Relaxed structures from a DFT study of these cases:
- MoCl5 adsorbed on a full inhibitor layer of ethanol (bound by EtOH + OH* → C2H5O* + H2O; 4.5 per nm²) on hydroxylated monoclinic ZrO2(-111), with 4.5 bridging OH per nm²
- the reaction [C2H5O]* + MoCl5 → Cl* + [C2H5O]MoCl4 at a full inhibitor layer of ethanol (bound by EtOH + OH* → C2H5O* + H2O; 4.5 per nm²) on hydroxylated monoclinic ZrO2(-111), with 4.5 bridging OH per nm²
- the reaction MoCl5 → MoCl4* + Cl* at a full inhibitor layer of ethanol (bound by EtOH + OH* → C2H5O* + H2O; 4.5 per nm²) on hydroxylated monoclinic ZrO2(-111), with 4.5 bridging OH per nm²
- MoCl5 adsorbed on a full inhibitor layer of ethanol (bound by EtOH + OH* → C2H5O* + H2O; 4.5 per nm²), less one molecule per cell, on hydroxylated monoclinic ZrO2(-111), with 4.5 bridging OH per nm²
- the reaction O-H* + MoCl5 → O-MoCl4* + HCl at a full inhibitor layer of ethanol (bound by EtOH + OH* → C2H5O* + H2O; 4.5 per nm²), less one molecule per cell, on hydroxylated monoclinic ZrO2(-111), with 4.5 bridging OH per nm²
- the reaction MoCl5 → MoCl4* + Cl* at a full inhibitor layer of ethanol (bound by EtOH + OH* → C2H5O* + H2O; 4.5 per nm²), less one molecule per cell, on hydroxylated monoclinic ZrO2(-111), with 4.5 bridging OH per nm²
- the reaction [C2H5O]* + MoCl5 → Cl* + [C2H5O]MoCl4 at a full inhibitor layer of ethanol (bound by EtOH + OH* → C2H5O* + H2O; 4.5 per nm²), less one molecule per cell, on hydroxylated monoclinic ZrO2(-111), with 4.5 bridging OH per nm²

They can include metastable forms and reference structures, such as a clean host or a free molecule. Learned potentials proposed many of the starting structures, and made any amorphous part.

A slab (C12Cl5H36MoO78Zr36, net moment 1 μB), relaxed in r2SCAN+rVV10 with the first 45 atoms held:
168
Lattice="11.9703 0 0 -4.9808 11.1149 0 0 0 27.5" pbc="T T F"
H 0.136 2.003 6.001
H 6.455 5.707 6.001
H 0.808 9.414 6
H 7.439 2.711 6.131
H 1.79 6.416 6.131
H -3.862 10.115 6.135
O -0.314 2.757 6.399
O 6.005 6.461 6.4
O 0.357 10.167 6.4
O 7.946 3.331 6.665
O 2.297 7.037 6.664
O -3.355 10.739 6.665
O 10.665 0.424 7.316
O 5.014 4.129 7.315
O -0.636 7.834 7.316
O 4.149 0.677 7.63
O 8.146 0.699 7.563
Zr 9.684 2.355 7.648
O -1.501 4.382 7.631
O 2.496 4.404 7.561
Zr 4.033 6.059 7.648
O -3.155 8.109 7.562
O 4.819 8.087 7.63
Zr -1.617 9.764 7.647
Zr 3.741 2.632 8.046
Zr -1.91 6.337 8.046
Zr 4.411 10.042 8.046
Zr 6.226 0.108 8.101
Zr 0.575 3.813 8.1
Zr 6.894 7.518 8.101
O 1.751 2.014 8.175
O 8.07 5.719 8.178
O 2.42 9.424 8.178
Zr 0.501 0.4 8.405
Zr 6.821 4.106 8.405
Zr 1.17 7.811 8.405
O 5.89 2.14 8.743
O 0.24 5.845 8.743
O 6.559 9.55 8.743
O -0.659 2.231 9.026
O 5.661 5.936 9.027
O 0.01 9.641 9.027
O 8.57 3.07 9.241
O 2.919 6.775 9.241
O -2.731 10.48 9.241
O 3.807 3.008 9.976
O -1.879 6.664 9.998
O 4.475 10.46 9.989
O 6.691 0.196 10.321
O 1.013 3.894 10.318
O 7.368 7.565 10.34
O 0.241 0.312 10.546
O 6.563 4.03 10.504
O 0.915 7.73 10.541
Zr 5.58 2.024 10.846
Zr -0.109 5.749 10.875
Zr 6.235 9.438 10.857
O 4.259 0.465 11.042
O 4.925 7.882 10.999
O -1.408 4.158 11.121
Zr -0.249 2.326 11.18
Zr 8.607 3.537 11.189
Zr 6.045 6.031 11.175
Zr 2.973 7.291 11.249
Zr 0.401 9.743 11.187
Zr -2.676 10.948 11.256
O 4.098 5.455 11.41
O -1.559 9.124 11.393
O 9.764 1.764 11.495
Zr 8.417 0.175 11.608
Zr 2.782 3.866 11.552
Zr -2.842 7.545 11.618
O 1.822 1.857 11.852
O 2.464 9.304 11.888
O 8.06 5.455 12.023
O 7.357 2.05 12.07
O 1.672 5.702 12.076
O -3.993 9.388 12.11
O 4.594 2.967 12.394
O -1.102 6.62 12.448
O 5.199 10.309 12.442
O -0.128 2.795 13.212
O 6.061 6.593 13.208
O 0.477 10.237 13.19
O 3.332 7.403 13.392
O -2.318 11.051 13.405
O 2.464 3.725 13.624
O 8.119 0.075 13.714
O -3.204 7.433 13.695
Zr 1.61 1.718 14.038
O 0.868 7.572 14.08
Zr 2.166 9.158 14.088
O 0.219 0.205 14.178
Zr 7.674 5.667 14.193
Zr 2.101 5.788 14.237
Zr 4.598 3.287 14.324
O 6.816 3.804 14.284
Zr -3.574 9.467 14.354
Zr 5.252 10.752 14.365
O 9.566 4.924 14.458
Zr -1.073 6.965 14.473
O 5.703 1.428 14.577
Zr 7.625 1.916 14.651
O 4.134 5.235 14.705
O -1.437 8.952 14.672
Zr -0.684 10.94 14.746
O 9.802 1.749 14.812
O 0.217 5.207 14.76
Zr 4.898 7.34 14.781
O 6.458 8.9 14.754
Zr -1.009 3.508 14.869
O 3.378 1.801 15.089
O 4.012 9.265 15.116
O 1.063 9.996 15.69
O 0.758 2.701 15.801
O 6.346 6.155 15.817
O 2.861 7.066 15.86
O -2.842 10.656 15.946
H 2.376 3.947 16.137
O 7.619 1.906 16.585
Cl -3.115 7.31 16.602
C 1.524 3.522 16.694
H 5.584 3.462 16.664
O -0.412 6.833 16.744
H 7.529 4.882 16.943
H -0.081 0.642 16.989
H 0.903 4.353 17.023
C 6.554 5.384 17.008
H 6.628 9.985 16.999
C 1.203 10.125 17.101
H 5.296 0.977 17.153
H 4.479 4.767 17.212
C 5.48 4.354 17.298
C 2.779 6.923 17.271
H 2.212 10.475 17.328
C -3.283 10.586 17.303
Cl -1.639 4.102 17.37
H -0.842 10.724 17.362
C -4.775 10.808 17.448
H 2.851 5.862 17.548
H 2.811 2.056 17.6
H 1.797 7.256 17.609
H 1.051 9.151 17.571
C 0.16 11.103 17.595
H 4.87 7.385 17.66
H 3.779 8.775 17.75
H -3.005 9.619 17.727
H 10.01 1.485 17.759
H 6.644 6.08 17.844
H 2.224 0.235 17.875
C 2.061 2.788 17.895
H 9.02 0.033 17.964
C 7.912 1.896 17.961
C 3.868 7.712 17.97
Mo -1.237 6.479 18.217
C 9.144 1.074 18.272
H 8.067 2.927 18.297
H 5.621 3.988 18.318
H 1.251 2.297 18.437
H 7.045 1.503 18.506
H 6.929 10.846 18.506
H 2.521 3.511 18.572
H 5.158 0.09 18.681
H 3.809 7.568 19.05
H 9.347 1.091 19.345
Cl -1.04 8.512 19.284
Cl 8.867 5.932 19.544
Cl 0.39 5.59 19.568

A slab (C12Cl5H36MoO78Zr36, net moment 1 μB), relaxed in r2SCAN+rVV10 with the first 45 atoms held:
168
Lattice="11.9703 0 0 -4.9808 11.1149 0 0 0 27.5" pbc="T T F"
H 0.136 2.003 6.001
H 6.455 5.707 6.001
H 0.808 9.414 6
H 7.439 2.711 6.131
H 1.79 6.416 6.131
H -3.862 10.115 6.135
O -0.314 2.757 6.399
O 6.005 6.461 6.4
O 0.357 10.167 6.4
O 7.946 3.331 6.665
O 2.297 7.037 6.664
O -3.355 10.739 6.665
O 10.665 0.424 7.316
O 5.014 4.129 7.315
O -0.636 7.834 7.316
O 4.149 0.677 7.63
O 8.146 0.699 7.563
Zr 9.684 2.355 7.648
O -1.501 4.382 7.631
O 2.496 4.404 7.561
Zr 4.033 6.059 7.648
O -3.155 8.109 7.562
O 4.819 8.087 7.63
Zr -1.617 9.764 7.647
Zr 3.741 2.632 8.046
Zr -1.91 6.337 8.046
Zr 4.411 10.042 8.046
Zr 6.226 0.108 8.101
Zr 0.575 3.813 8.1
Zr 6.894 7.518 8.101
O 1.751 2.014 8.175
O 8.07 5.719 8.178
O 2.42 9.424 8.178
Zr 0.501 0.4 8.405
Zr 6.821 4.106 8.405
Zr 1.17 7.811 8.405
O 5.89 2.14 8.743
O 0.24 5.845 8.743
O 6.559 9.55 8.743
O -0.659 2.231 9.026
O 5.661 5.936 9.027
O 0.01 9.641 9.027
O 8.57 3.07 9.241
O 2.919 6.775 9.241
O -2.731 10.48 9.241
O 3.798 3.025 9.985
O -1.853 6.71 9.992
O 4.468 10.443 9.976
O 6.676 0.179 10.305
O 1.03 3.897 10.312
O 7.346 7.597 10.311
O 0.241 0.315 10.54
O 6.566 4.035 10.539
O 0.916 7.72 10.541
Zr 6.223 9.444 10.846
Zr 5.558 2.037 10.851
Zr -0.103 5.734 10.852
O 4.257 0.468 11.035
O 4.907 7.869 11.009
O -1.403 4.174 11.052
Zr 0.391 9.739 11.141
Zr -0.258 2.319 11.167
Zr 6.044 6.039 11.16
Zr 8.616 3.553 11.268
Zr 2.977 7.257 11.265
Zr -2.685 10.98 11.27
O -1.556 9.149 11.406
O 9.759 1.732 11.459
O 4.093 5.44 11.45
Zr 8.415 0.165 11.572
Zr 2.77 3.836 11.586
Zr -2.873 7.582 11.581
O 1.808 1.871 11.89
O 8.115 5.583 11.894
O 2.44 9.274 11.893
O 7.3 2.003 12.051
O 1.648 5.69 12.114
O -3.993 9.395 12.075
O 4.543 2.927 12.442
O 5.14 10.256 12.411
O -1.071 6.686 12.45
O -0.146 2.884 13.155
O 6.129 6.595 13.18
O 0.442 10.175 13.196
O -2.272 11.058 13.405
O 8.962 3.666 13.46
O 3.278 7.353 13.465
O 8.102 0.075 13.683
O 2.472 3.743 13.705
O -3.171 7.499 13.691
O 0.181 0.208 13.88
Zr 7.857 5.504 14.046
Zr 2.203 9.185 14.047
Zr 1.54 1.704 14.133
O 6.541 3.957 14.24
Zr 2.078 5.742 14.27
Zr -3.573 9.543 14.302
Zr 5.239 10.754 14.336
Zr 7.731 2.094 14.358
Zr 4.566 3.331 14.393
Zr -1.086 7.022 14.408
O 0.968 7.576 14.525
O 5.765 1.509 14.629
Zr -1.24 3.594 14.642
O 0.09 5.211 14.561
Zr 5.081 7.326 14.749
Zr -0.577 11.012 14.709
O 6.472 8.997 14.778
O 9.827 1.61 14.866
O 4.118 5.385 14.888
O -1.558 9.022 14.999
O 3.372 1.765 15.13
O -2.33 5.479 15.149
O 3.99 9.178 15.06
O 0.364 2.572 15.685
O 6.834 6.427 15.717
O 1.111 10.093 15.743
O -3.344 10.918 15.901
O 7.825 2.596 16.286
H 8.443 7.526 16.415
H 7.456 0.188 16.735
Cl 1.923 4.95 16.845
C 7.488 7.113 16.785
C 1.802 10.461 16.945
C 0.108 2.247 17.048
H 6.561 4.046 17.015
H -1.658 10.365 16.975
H -0.167 1.19 17.11
H 5.933 2.398 17.061
H 10.001 2.908 17.091
H 6.872 7.961 17.091
H 0.149 8.261 17.08
C -2.598 10.945 17.094
C 6.844 3.002 17.205
H -0.077 6.492 17.193
H 2.667 0.865 17.319
H 2.422 9.614 17.257
Cl 4.288 7.463 17.432
H -0.745 4.183 17.483
H 1.024 2.401 17.627
C -1.008 3.124 17.582
H 8.435 5.407 17.685
H 5.227 0.602 17.787
C 0.095 7.412 17.771
C 7.744 6.205 17.962
H -3.611 9.305 18.076
C 0.846 10.843 18.054
H 6.808 5.769 18.312
H 0.169 10.026 18.298
C -3.344 10.344 18.271
O 1.37 7.282 18.369
H -1.909 7.804 18.353
H -4.263 10.896 18.47
C 7.348 2.831 18.626
H -1.173 2.94 18.645
H 7.726 1.817 18.765
H 8.164 3.523 18.836
Mo 2.741 6.192 18.838
H 8.177 6.771 18.789
C -0.957 7.595 18.841
Cl 4.284 4.477 18.899
H 1.404 11.092 18.958
H -2.725 10.379 19.17
H 6.555 3.009 19.353
H -1.058 6.695 19.448
H -0.711 8.432 19.495
Cl 1.313 4.917 20.161
Cl 3.582 7.323 20.631

A slab (C10ClH31O77Zr36), relaxed in r2SCAN+rVV10 with the first 45 atoms held:
155
Lattice="11.9703 0 0 -4.9808 11.1149 0 0 0 27.5" pbc="T T F"
H 0.136 2.003 6.001
H 6.455 5.707 6.001
H 0.808 9.414 6
H 7.439 2.711 6.131
H 1.79 6.416 6.131
H -3.862 10.115 6.135
O -0.314 2.757 6.399
O 6.005 6.461 6.4
O 0.357 10.167 6.4
O 7.946 3.331 6.665
O 2.297 7.037 6.664
O -3.355 10.739 6.665
O 10.665 0.424 7.316
O 5.014 4.129 7.315
O -0.636 7.834 7.316
O 4.149 0.677 7.63
O 8.146 0.699 7.563
Zr 9.684 2.355 7.648
O -1.501 4.382 7.631
O 2.496 4.404 7.561
Zr 4.033 6.059 7.648
O -3.155 8.109 7.562
O 4.819 8.087 7.63
Zr -1.617 9.764 7.647
Zr 3.741 2.632 8.046
Zr -1.91 6.337 8.046
Zr 4.411 10.042 8.046
Zr 6.226 0.108 8.101
Zr 0.575 3.813 8.1
Zr 6.894 7.518 8.101
O 1.751 2.014 8.175
O 8.07 5.719 8.178
O 2.42 9.424 8.178
Zr 0.501 0.4 8.405
Zr 6.821 4.106 8.405
Zr 1.17 7.811 8.405
O 5.89 2.14 8.743
O 0.24 5.845 8.743
O 6.559 9.55 8.743
O -0.659 2.231 9.026
O 5.661 5.936 9.027
O 0.01 9.641 9.027
O 8.57 3.07 9.241
O 2.919 6.775 9.241
O -2.731 10.48 9.241
O 3.797 3.032 9.982
O -1.849 6.728 9.987
O 4.474 10.457 9.976
O 6.682 0.182 10.301
O 1.029 3.897 10.309
O 7.349 7.598 10.31
O 0.245 0.321 10.539
O 6.566 4.034 10.537
O 0.913 7.723 10.544
Zr 5.56 2.035 10.845
Zr 6.223 9.447 10.846
Zr -0.103 5.733 10.854
O 4.253 0.466 11.009
O -1.41 4.165 11.013
O 4.906 7.874 10.994
Zr 6.038 6.042 11.148
Zr 0.4 9.739 11.146
Zr -0.26 2.325 11.161
Zr 8.617 3.553 11.27
Zr 2.969 7.265 11.265
Zr -2.679 10.985 11.266
O 4.095 5.447 11.449
O -1.542 9.14 11.445
O 9.768 1.735 11.48
Zr 8.417 0.166 11.576
Zr 2.765 3.852 11.586
Zr -2.875 7.576 11.577
O 1.802 1.881 11.893
O 8.1 5.582 11.897
O 2.459 9.289 11.888
O 7.303 2.002 12.055
O 1.649 5.694 12.102
O -3.987 9.404 12.07
O 4.538 2.923 12.428
O 5.149 10.256 12.418
O -1.141 6.58 12.456
O -0.128 2.97 13.152
O 6.132 6.624 13.17
O 0.491 10.274 13.167
O 3.324 7.369 13.448
O -2.26 11.083 13.399
O 8.979 3.673 13.461
O 8.139 0.094 13.7
O 2.468 3.772 13.708
O -3.178 7.512 13.697
O 0.189 0.246 13.87
Zr 7.867 5.512 14.039
Zr 1.566 1.733 14.118
O 0.884 7.638 14.109
Zr 2.221 9.194 14.053
O 6.57 3.957 14.238
Zr 2.086 5.795 14.292
Zr -3.567 9.561 14.284
Zr 5.261 10.773 14.34
Zr 7.753 2.106 14.375
Zr 4.586 3.335 14.367
Zr -1.079 7.06 14.393
O 5.788 1.517 14.634
Zr -1.214 3.625 14.65
Zr 5.061 7.324 14.71
Zr -0.551 11.031 14.682
O 0.16 5.286 14.793
O 4.157 5.331 14.849
O 6.492 9.008 14.776
O 9.853 1.657 14.907
O -1.553 9.041 14.974
O 3.384 1.784 15.129
O -2.33 5.476 15.133
O 4.037 9.193 15.075
O 0.427 2.628 15.686
O 6.757 6.402 15.739
O 1.12 10.067 15.714
O -3.348 10.93 15.899
O 7.772 2.553 16.337
H 8.314 7.595 16.4
Cl 2.535 6.925 16.59
H 7.26 0.238 16.849
C 7.417 7.089 16.797
C 1.793 10.374 16.944
H -1.55 10.516 16.863
H 5.85 2.259 17.007
H 6.398 3.946 16.972
C 0.284 2.447 17.087
H 2.568 9.621 17.097
C -2.552 10.962 17.051
C 6.721 2.915 17.189
H 10.155 3.015 17.183
H 6.764 7.883 17.181
H 2.599 0.887 17.349
H 0.079 1.391 17.294
H -0.648 4.379 17.38
H 8.462 5.358 17.514
H 1.228 2.715 17.577
C -0.845 3.324 17.602
C 7.823 6.15 17.909
H -3.199 9.111 17.952
H 5.114 0.082 18.078
C 0.844 10.367 18.122
H 0.291 9.426 18.161
C -3.147 10.171 18.2
H 6.945 5.699 18.372
H -4.158 10.524 18.418
C 7.135 2.789 18.644
H -0.949 3.235 18.685
H 8.377 6.695 18.677
H 7.426 1.761 18.864
H 7.986 3.436 18.861
H -2.537 10.283 19.099
H 1.41 10.469 19.051
H 6.312 3.066 19.308

A slab (C10Cl5H32MoO78Zr36, net moment 1 μB), relaxed in r2SCAN+rVV10 with the first 45 atoms held:
162
Lattice="11.9703 0 0 -4.9808 11.1149 0 0 0 27.5" pbc="T T F"
H 0.136 2.003 6.001
H 6.455 5.707 6.001
H 0.808 9.414 6
H 7.439 2.711 6.131
H 1.79 6.416 6.131
H -3.862 10.115 6.135
O -0.314 2.757 6.399
O 6.005 6.461 6.4
O 0.357 10.167 6.4
O 7.946 3.331 6.665
O 2.297 7.037 6.664
O -3.355 10.739 6.665
O 10.665 0.424 7.316
O 5.014 4.129 7.315
O -0.636 7.834 7.316
O 4.149 0.677 7.63
O 8.146 0.699 7.563
Zr 9.684 2.355 7.648
O -1.501 4.382 7.631
O 2.496 4.404 7.561
Zr 4.033 6.059 7.648
O -3.155 8.109 7.562
O 4.819 8.087 7.63
Zr -1.617 9.764 7.647
Zr 3.741 2.632 8.046
Zr -1.91 6.337 8.046
Zr 4.411 10.042 8.046
Zr 6.226 0.108 8.101
Zr 0.575 3.813 8.1
Zr 6.894 7.518 8.101
O 1.751 2.014 8.175
O 8.07 5.719 8.178
O 2.42 9.424 8.178
Zr 0.501 0.4 8.405
Zr 6.821 4.106 8.405
Zr 1.17 7.811 8.405
O 5.89 2.14 8.743
O 0.24 5.845 8.743
O 6.559 9.55 8.743
O -0.659 2.231 9.026
O 5.661 5.936 9.027
O 0.01 9.641 9.027
O 8.57 3.07 9.241
O 2.919 6.775 9.241
O -2.731 10.48 9.241
O 3.786 3.019 9.983
O -1.863 6.717 9.991
O 4.468 10.397 9.999
O 6.674 0.174 10.305
O 1.021 3.879 10.304
O 7.353 7.601 10.326
O 0.259 0.306 10.549
O 6.563 4.021 10.529
O 0.907 7.734 10.539
Zr 5.551 2.037 10.85
Zr -0.113 5.739 10.876
Zr 6.225 9.437 10.862
O 4.244 0.475 11.066
Zr -0.252 2.323 11.141
O -1.396 4.154 11.077
Zr 6.055 6.029 11.126
O 4.921 7.882 11.101
Zr 0.405 9.741 11.155
Zr 8.623 3.504 11.25
Zr 2.944 7.245 11.263
Zr -2.673 10.965 11.275
O 9.755 1.711 11.391
O 4.096 5.457 11.407
O -1.564 9.153 11.412
Zr 8.424 0.158 11.593
Zr 2.767 3.888 11.587
Zr -2.839 7.557 11.61
O 1.805 1.874 11.904
O 8.139 5.529 11.866
O 2.467 9.272 11.892
O 1.639 5.697 12.045
O 7.296 1.976 12.051
O -3.991 9.389 12.148
O 4.569 3.009 12.419
O -1.122 6.64 12.472
O 5.265 10.376 12.468
O -0.199 2.742 13.172
O 6.16 6.466 13.152
O 0.463 10.2 13.169
O 8.937 3.56 13.442
O 3.236 7.322 13.461
O -2.382 11.083 13.486
O 8.128 0.042 13.691
O 2.469 3.803 13.705
O -3.229 7.39 13.734
Zr 7.907 5.377 13.965
Zr 2.147 9.182 14.05
Zr 1.531 1.767 14.088
Zr -3.568 9.433 14.316
Zr 7.704 2.012 14.421
Zr 4.568 3.334 14.372
O 0.877 7.595 14.362
Zr 5.235 10.692 14.428
O 0.295 0.128 14.541
O 5.706 1.49 14.47
O 6.593 3.917 14.46
Zr 2.01 5.763 14.462
Zr -1.125 6.99 14.514
Zr 4.995 7.285 14.546
O 0.041 5.152 14.551
O 6.415 8.847 14.619
Zr -1.256 3.545 14.677
O -1.543 9.03 14.725
Zr -0.596 11.029 14.721
O 9.802 1.58 14.949
O 4.238 5.373 14.916
O 3.328 1.825 15.09
O 9.568 5.323 15.137
O 3.973 9.117 15.097
O 0.415 2.643 15.722
O 1.143 10.122 15.699
O 6.804 6.468 15.837
H 7.355 7.256 16.085
O 7.563 2.136 16.409
O 2.056 5.945 16.395
O -3.584 8.551 16.489
H 5.726 2.991 16.82
H 5.886 4.918 16.784
H 1.354 8.483 16.948
H -0.162 1.081 16.954
C 0.109 2.14 17.028
C 1.332 9.575 17.027
Cl -1.997 10.909 16.997
H 9.983 2.733 17.134
C 6.377 5.832 17.094
C 6.445 2.25 17.233
H 2.651 3.481 17.217
Cl -1.032 7.209 17.215
H 5.891 1.299 17.257
H 4.502 6.897 17.277
H 3.481 9.603 17.335
H 7.678 0.047 17.59
H 1.007 2.2 17.646
C -1.03 2.945 17.63
H -0.817 4.02 17.601
H 0.449 9.832 17.613
C 2.006 5.481 17.715
H 7.278 5.603 17.655
C 2.583 10.086 17.716
H 3.956 4.542 17.757
C 5.447 6.768 17.823
C 2.911 4.278 17.919
H 0.971 5.222 17.965
H 5.909 7.741 18.002
Mo -2.843 8.744 18.08
H 2.291 6.298 18.392
C 6.824 2.66 18.642
H 7.391 3.592 18.639
H -1.183 2.676 18.677
H 5.187 6.349 18.797
H 2.504 9.869 18.784
H 2.812 3.886 18.935
Cl 7.427 10.05 18.969
H 7.448 1.892 19.101
H 5.931 2.789 19.258
Cl 8.467 6.972 19.382
Cl -1.256 9.405 19.648

A slab (C10Cl5H32MoO78Zr36, net moment 1 μB), relaxed in r2SCAN+rVV10 with the first 45 atoms held:
162
Lattice="11.9703 0 0 -4.9808 11.1149 0 0 0 27.5" pbc="T T F"
H 0.136 2.003 6.001
H 6.455 5.707 6.001
H 0.808 9.414 6
H 7.439 2.711 6.131
H 1.79 6.416 6.131
H -3.862 10.115 6.135
O -0.314 2.757 6.399
O 6.005 6.461 6.4
O 0.357 10.167 6.4
O 7.946 3.331 6.665
O 2.297 7.037 6.664
O -3.355 10.739 6.665
O 10.665 0.424 7.316
O 5.014 4.129 7.315
O -0.636 7.834 7.316
O 4.149 0.677 7.63
O 8.146 0.699 7.563
Zr 9.684 2.355 7.648
O -1.501 4.382 7.631
O 2.496 4.404 7.561
Zr 4.033 6.059 7.648
O -3.155 8.109 7.562
O 4.819 8.087 7.63
Zr -1.617 9.764 7.647
Zr 3.741 2.632 8.046
Zr -1.91 6.337 8.046
Zr 4.411 10.042 8.046
Zr 6.226 0.108 8.101
Zr 0.575 3.813 8.1
Zr 6.894 7.518 8.101
O 1.751 2.014 8.175
O 8.07 5.719 8.178
O 2.42 9.424 8.178
Zr 0.501 0.4 8.405
Zr 6.821 4.106 8.405
Zr 1.17 7.811 8.405
O 5.89 2.14 8.743
O 0.24 5.845 8.743
O 6.559 9.55 8.743
O -0.659 2.231 9.026
O 5.661 5.936 9.027
O 0.01 9.641 9.027
O 8.57 3.07 9.241
O 2.919 6.775 9.241
O -2.731 10.48 9.241
O 3.792 3.007 9.982
O -1.859 6.715 9.982
O 4.458 10.403 10.007
O 6.683 0.175 10.317
O 1.024 3.878 10.298
O 7.339 7.598 10.324
O 0.254 0.311 10.545
O 6.566 4.018 10.531
O 0.911 7.737 10.537
Zr 5.566 2.029 10.852
Zr -0.101 5.73 10.852
Zr 6.199 9.457 10.891
O 4.251 0.474 11.069
Zr -0.255 2.319 11.141
O -1.395 4.162 11.071
Zr 6.049 6.026 11.134
O 4.918 7.877 11.11
Zr 0.409 9.748 11.159
Zr 8.624 3.508 11.252
Zr 2.945 7.251 11.263
Zr -2.672 10.963 11.267
O 9.758 1.721 11.4
O 4.087 5.455 11.398
O -1.561 9.148 11.405
Zr 8.448 0.15 11.637
Zr 2.774 3.881 11.573
Zr -2.865 7.572 11.565
O 1.807 1.863 11.898
O 8.136 5.537 11.863
O 2.456 9.275 11.917
O 1.633 5.698 12.042
O 7.308 1.976 12.072
O -3.987 9.397 12.109
O 4.585 3.008 12.414
O -1.112 6.659 12.436
O 5.244 10.374 12.503
O -0.197 2.761 13.165
O 6.132 6.409 13.172
O 0.436 10.181 13.186
O 8.939 3.607 13.456
O 3.237 7.322 13.454
O -2.354 11.047 13.485
O 8.12 0.032 13.746
O 2.475 3.788 13.668
O -3.228 7.402 13.675
Zr 7.899 5.403 13.966
Zr 1.534 1.758 14.068
Zr 2.146 9.185 14.071
Zr -3.589 9.425 14.29
O 0.296 0.119 14.421
Zr 7.708 2.025 14.43
Zr 4.569 3.331 14.366
Zr 2.022 5.74 14.409
Zr -1.12 6.984 14.402
O 0.878 7.589 14.391
O 5.707 1.482 14.494
O 6.591 3.929 14.469
O 0.037 5.171 14.524
O 6.399 8.797 14.499
Zr 4.976 7.282 14.573
Zr 5.238 10.688 14.554
Zr -1.251 3.547 14.671
Zr -0.611 11.024 14.734
O -1.573 8.979 14.848
O 9.802 1.616 14.92
O 4.176 5.365 14.921
O 3.327 1.829 15.065
O 3.947 9.079 15.138
O -2.384 5.402 15.167
O 0.448 2.677 15.664
O 1.08 10.106 15.725
O 6.797 6.49 15.895
H 7.281 7.328 16.109
O 7.584 2.164 16.408
O 1.975 5.872 16.387
O -3.799 8.74 16.452
H 1.847 8.475 16.729
H 7.11 4.668 16.81
H 5.816 3.113 16.904
C 1.221 9.351 16.941
H 0.292 6.914 16.976
Cl -2.052 11.003 17.046
C 0.468 2.589 17.094
C 6.799 5.659 17.13
H 5.855 1.379 17.176
C 6.471 2.284 17.244
H 4.696 5.136 17.2
H 0.232 8.989 17.239
Cl 5.99 10.562 17.207
H -1.26 3.91 17.328
H 0.268 5.184 17.28
C 0.921 6.061 17.29
H 0.757 1.583 17.39
H 10.331 2.161 17.352
H 1.23 3.284 17.463
C -0.908 2.914 17.647
H 2.755 10.662 17.698
C 5.443 5.669 17.785
H 7.572 6.084 17.77
H 5.095 6.694 17.937
C 1.851 10.16 18.049
Mo -3.797 9.422 18.076
H 1.154 10.899 18.441
C 6.888 2.528 18.68
H -0.885 2.952 18.738
C 1.439 6.301 18.693
H 2.114 7.158 18.712
H 7.472 3.447 18.768
H 5.523 5.213 18.773
Cl -2.006 8.212 18.892
H 2.125 9.497 18.873
H 7.512 1.704 19.028
H 1.994 5.427 19.041
H 6.014 2.603 19.331
H 0.615 6.491 19.383
Cl 6.761 8.17 19.364
Cl 1.201 0.031 19.624
